cubic Ca2Si, (111) surface plane, 4.1 Å film; r²SCAN; surface energy per unit area 0.5 J/m²
cubic SnSi3C4 (P-43m); LAK (remark: doubtful); orientationally averaged effective hole mass (harmonic average) 0.647 m_0
rhombohedral In2SeS (R3m), freestanding sheet, 2 layers; r2SCAN+rVV10 (remark: doubtful); ionization energy 6.3 eV
Y2C, film, in (11-20) orientation,, about 7 Å thick, with Ti for the outermost Y; PBEsol; average nearest-neighbour interatomic distance 2.124 Å; thickness between the outermost atoms 4.597 Å; nearest-neighbour distance from a substitution site to the rest of the slab 2.010 Å